ordered Mo$_{0.5}$W$_{0.5}$Al$_5$ (P312), periodic 1/1 multilayer / HSE / theoretical band gap 0.0 eV
Nb$_2$Ir$_2$SiGe (P-6m2) / HSE / theoretical band gap 0.0 eV